First-principles data

Calculations on the gas-phase reaction AlH(CH3)F → Al(CH2)F + H2 with PBE0-D3(BJ) (remark: the same calculation in ωB97M-V missed its lab check on main-group barriers; the saddle lies below the separated products) yield a ΔH‡ at 298 K for one step of 306.4 kJ mol⁻¹ and an activation entropy at 298 K and 1 bar (one step) of -11 J/(mol K).

With ωB97M(2)//PBE0-D3(BJ), we obtain for the gas-phase reaction NiHBr → Ni + HBr (remark: not checked against measurements; the saddle lies below the separated products; the program warned about an electronic state) an enthalpy of activation, ΔH‡, at T = 298 K for one step of 157.4 kJ mol⁻¹.

Calculations on the bimolecular gas-phase abstraction step H + TiI4 → TiI3 + HI with PBE0-D3(BJ)//ωB97X-D3(BJ) (remark: the same calculation in ωB97M-V missed its lab check on activation energies) yield a H(TS) − H(separated reactants) at 298 K on the doublet (S = 1/2) surface of -4.3 kJ mol⁻¹.

Calculations on the gas-phase reaction GaCl2(NMe2) → GaHCl2 + MeN=CH2 with ωB97M-V//PBE0-D3(BJ) (remark: not checked against measurements) yield an enthalpy of activation, ΔH‡, at T = 298 K for one step of 184.0 kJ mol⁻¹, a single-step Gibbs free energy barrier at 298 K and 1 bar of 184 kJ mol⁻¹, a single-step Gibbs free energy barrier at 500 K and 1 bar of 184 kJ mol⁻¹ and a single-step Gibbs free energy barrier at 700 K and 1 bar of 183 kJ mol⁻¹.

With PBE0-D3(BJ)//ωB97X-D3(BJ), we obtain for the gas-phase ligand-exchange reaction Al(C2H5)3 + SiH2Cl2 → Al(C2H5)2Cl + SiH2ClCH2CH3 (remark: not checked against measurements) an enthalpic barrier at 298 K from infinitely separated reactants along the singlet reaction path of 32.3 kJ mol⁻¹.

With ωB97M-V//PBE0-D3(BJ), we obtain for the gas-phase reaction SiHCl3 → SiCl2 + HCl (remark: not checked against measurements) an enthalpy of activation, ΔH‡, at T = 298 K for one step of 288.9 kJ mol⁻¹, a single-step Gibbs free energy barrier at 298 K and 1 bar of 283 kJ mol⁻¹, a single-step Gibbs free energy barrier at 500 K and 1 bar of 280 kJ mol⁻¹ and a single-step Gibbs free energy barrier at 700 K and 1 bar of 277 kJ mol⁻¹.

With PBE0-D3(BJ), we obtain for the gas-phase reaction Zr(NEt2)(OMe)3 → Zr(NHEt)(OMe)3 + C2H4 (remark: not checked against measurements) an enthalpy of activation, ΔH‡, at T = 298 K for one step of 268.2 kJ mol⁻¹ and an entropy of activation at 298 K and 1 bar (one step) of 2 J/(mol K).

With r²SCAN-D4//PBE0-D3(BJ), we obtain for the gas-phase reaction Ta(NEt)(OiPr)3 → Ta(NEt)H(OiPr)2 + Me2CO (remark: not checked against measurements; the saddle lies below the separated products) an enthalpy of activation, ΔH‡, at T = 298 K for one step of 184.0 kJ mol⁻¹.

Calculations on the gas-phase reaction Hf(CH3)2Cp2 + Si(OH)(NH2)3 → Hf(OSi(NH2)3)(CH3)Cp2 + CH4 (second reactant: a molecular model of a silanol on nitride; surface modeled: silicon nitride) with r²SCAN-D4//ωB97X-D3(BJ) (remark: not checked against measurements) yield an enthalpic barrier at 298 K from infinitely separated reactants along the singlet reaction path of 0.8 kJ mol⁻¹.

With PBE0-D3(BJ), we obtain for the gas-phase reaction Sn(iPr)4 → SnH(iPr)3 + propene (remark: not checked against measurements) an enthalpy of activation, ΔH‡, at T = 298 K for one step of 302.6 kJ mol⁻¹ and an entropy of activation at 298 K and 1 bar (one step) of -4 J/(mol K).

Calculations on the gas-phase protolysis SiH2Cl2 + HCl → SiHCl3 + H2 with ωB97M-V//ωB97X-D3(BJ) (remark: this method missed its lab check on activation energies) yield an enthalpic barrier at 298 K from infinitely separated reactants along the singlet reaction path of 153.4 kJ mol⁻¹.

With ωB97M-V//ωB97X-D3(BJ), we obtain for the homogeneous gas reaction in which RhH(CO)3 oxidatively adds SiH2Cl2 to afford RhH(SiH2Cl)Cl(CO)3 (remark: this method missed its lab check on activation energies) an enthalpic barrier at 298 K from infinitely separated reactants along the singlet reaction path of 56.6 kJ mol⁻¹.

With PBE0-D3(BJ)//ωB97X-D3(BJ), we obtain for the gas-phase abstraction Cu(iPr-amd) + CH3 → Cu(CH3CH(CH3)NC(CH2)NCH(CH3)CH3) + CH4 (iPr-amd: N,N'-diisopropylacetamidinate) (remark: the same calculation in ωB97M-V missed its lab check on activation energies) a H(TS) − H(separated reactants) at 298 K on the doublet (S = 1/2) surface of 25.9 kJ mol⁻¹.

Calculations on the gas-phase addition CrO2Cl2 + NH3 → CrO(NH2)(OH)Cl2 with PW6B95-D3(BJ)//ωB97X-D3(BJ) (remark: not checked against measurements) yield an enthalpic barrier at 298 K from infinitely separated reactants along the singlet reaction path of 137.0 kJ mol⁻¹.

Calculations on the gas-phase reaction PMe3 + NH3 → PMe2(NH2) + CH4 with ωB97M-V//PBE0-D3(BJ) (remark: not checked against measurements; the barrier from the reactants' complex may be much higher) yield a one-step activation enthalpy at 298 K relative to the separated reactants of 284.5 kJ mol⁻¹, a ΔG^‡ at 298 K, 1 bar for one step, referenced to isolated reactants of 324 kJ mol⁻¹, a ΔG^‡ at 500 K, 1 bar for one step, referenced to isolated reactants of 352 kJ mol⁻¹ and a ΔG^‡ at 700 K, 1 bar for one step, referenced to isolated reactants of 378 kJ mol⁻¹.

With RPBE//PBE0-D3(BJ), we obtain for the gas-phase reaction CF2CCHC(CF2)OH → CF2CCCCF2 + H2O (remark: the same calculation in ωB97M-V missed its lab check on main-group barriers) a ΔH‡ at 298 K for one step of 304.4 kJ mol⁻¹.

With ωB97M-V//PBE0-D3(BJ), we obtain for the gas-phase reaction Y(OMe)3 → YH(OMe)2 + HCHO (remark: not checked against measurements; the saddle lies below the separated products) an enthalpy of activation, ΔH‡, at T = 298 K for one step of 178.6 kJ mol⁻¹, a single-step Gibbs free energy barrier at 298 K and 1 bar of 185 kJ mol⁻¹, a single-step Gibbs free energy barrier at 500 K and 1 bar of 189 kJ mol⁻¹ and a single-step Gibbs free energy barrier at 700 K and 1 bar of 192 kJ mol⁻¹.

With ωB97M(2)//PBE0-D3(BJ), we obtain for the gas-phase reaction AlH2(iPr-amd) → AlH2(CH3) + CH3CH(CH3)NC(CH3)NCHCH3 (iPr-amd: N,N'-diisopropylacetamidinate) (remark: the same calculation in ωB97M-V missed its lab check on main-group barriers; the saddle lies below the separated products; a bond opens before this saddle, over an unknown barrier) a ΔH‡ at 298 K for one step of 228.2 kJ mol⁻¹.

With ωB97M-V//PBE0-D3(BJ), we obtain for the gas-phase reaction AsH2(vinyl) → AsH3 + C2H2 (remark: not checked against measurements) an enthalpy of activation, ΔH‡, at T = 298 K for one step of 364.9 kJ mol⁻¹, a single-step Gibbs free energy barrier at 298 K and 1 bar of 366 kJ mol⁻¹, a single-step Gibbs free energy barrier at 500 K and 1 bar of 366 kJ mol⁻¹ and a single-step Gibbs free energy barrier at 700 K and 1 bar of 366 kJ mol⁻¹.

With ωB97M(2)//PBE0-D3(BJ), we obtain for the gas-phase reaction Ta(NEt)(OiPr)3 → Ta(NEt)(OH)(OiPr)2 + propene (remark: not checked against measurements) an enthalpy of activation, ΔH‡, at T = 298 K for one step of 255.4 kJ mol⁻¹.

Calculations on the gas-phase ligand exchange Zn(CH3)2 + Si2H6 → ZnH(CH3) + CH3SiH2SiH3 with PW6B95-D3(BJ)//ωB97X-D3(BJ) (remark: not checked against measurements) yield an enthalpic barrier at 298 K from infinitely separated reactants along the singlet reaction path of 130.9 kJ mol⁻¹.

With PBE0-D3(BJ)//ωB97X-D3(BJ), we obtain for the gas-phase abstraction reaction of SiHCl3 with NH2 to give SiCl3 and NH3 (remark: the same calculation in ωB97M-V missed its lab check on activation energies) a H(TS) − H(separated reactants) at 298 K on the doublet (S = 1/2) surface of -2.0 kJ mol⁻¹.

Calculations on the gas-phase oxidative addition Ir(acac)(CO) + N2H4 → Ir(acac)(NH2)2(CO) (acac: acetylacetonate) with r²SCAN-D4//ωB97X-D3(BJ) (remark: the same calculation in ωB97M-V missed its lab check on activation energies; spin-contaminated) yield an enthalpic barrier at 298 K from infinitely separated reactants along the singlet reaction path of -35.3 kJ mol⁻¹.

With ωB97M-V//PBE0-D3(BJ), we obtain for the gas-phase reaction BiH2(NiPr2) → BiH + HNiPr2 (remark: not checked against measurements; the products need a change of spin) an enthalpy of activation, ΔH‡, at T = 298 K for one step of 134.2 kJ mol⁻¹, a single-step Gibbs free energy barrier at 298 K and 1 bar of 135 kJ mol⁻¹, a single-step Gibbs free energy barrier at 500 K and 1 bar of 136 kJ mol⁻¹ and a single-step Gibbs free energy barrier at 700 K and 1 bar of 137 kJ mol⁻¹.

Calculations on the gas-phase reaction MoBr5 + NH3 → MoBr4(NH2) + HBr with ωB97M-V//PBE0-D3(BJ) (remark: not checked against measurements; the barrier from the reactants' complex may be much higher) yield a one-step activation enthalpy at 298 K relative to the separated reactants of 35.8 kJ mol⁻¹, a ΔG^‡ at 298 K, 1 bar for one step, referenced to isolated reactants of 84 kJ mol⁻¹, a ΔG^‡ at 500 K, 1 bar for one step, referenced to isolated reactants of 117 kJ mol⁻¹ and a ΔG^‡ at 700 K, 1 bar for one step, referenced to isolated reactants of 151 kJ mol⁻¹.

Calculations on the bimolecular gas-phase abstraction step H + SiHCl3 → SiHCl2 + HCl with ωB97M-V//ωB97X-D3(BJ) (remark: this method missed its lab check on activation energies) yield a H(TS) − H(separated reactants) at 298 K on the doublet (S = 1/2) surface of 77.0 kJ mol⁻¹.

With CCSD(T)//PBE0-D3(BJ), we obtain for the gas-phase reaction Ru(Me-amd)2(CO)2 + H2 → RuH(Me-amd)(CO)2 + HMe-amd (Me-amd: N,N'-dimethylacetamidinato) (remark: not checked against measurements; oxidative addition wasn't searched) a one-step activation enthalpy at 298 K relative to the separated reactants of 100.9 kJ mol⁻¹.

With ωB97M(2)//PBE0-D3(BJ), we obtain for the gas-phase reaction AlHI2 → AlI + HI (remark: the same calculation in ωB97M-V missed its lab check on main-group barriers) a ΔH‡ at 298 K for one step of 253.3 kJ mol⁻¹.

Calculations on the gas-phase reaction Ru(iPr-amd)2 + H2O → Ru(OH)(iPr-amd) + HiPr-amd (iPr-amd: N,N'-diisopropylacetamidinato) with PBE0-D3(BJ) (remark: not checked against measurements; the saddle lies below the separated products; the barrier from the reactants' complex may be much higher) yield a one-step activation enthalpy at 298 K relative to the separated reactants of -6.3 kJ mol⁻¹ and a ΔS‡ (298 K, 1 bar), one step, relative to separated reactants of -155 J/(mol K).

Calculations on the gas-phase reaction WO(OiPr)4 → WO(OH)(OiPr)3 + propene with r²SCAN-D4//PBE0-D3(BJ) (remark: not checked against measurements) yield an enthalpy of activation, ΔH‡, at T = 298 K for one step of 206.2 kJ mol⁻¹.

Calculations on the gas-phase reaction SiMe(OMe)3 → SiHMe(OMe)2 + HCHO with r²SCAN-D4//PBE0-D3(BJ) (remark: not checked against measurements) yield an enthalpy of activation, ΔH‡, at T = 298 K for one step of 285.0 kJ mol⁻¹.

With r²SCAN-D4//PBE0-D3(BJ), we obtain for the gas-phase reaction SiCl4 + NH3 → SiCl3(NH2) + HCl (remark: not checked against measurements; the barrier from the reactants' complex may be much higher) a one-step activation enthalpy at 298 K relative to the separated reactants of 64.4 kJ mol⁻¹.